{"compound": "CO2", "space_group": "Pa-3", "system": "under 1 GPa pressure", "method": "rVV10", "me* [m0]": 0.71}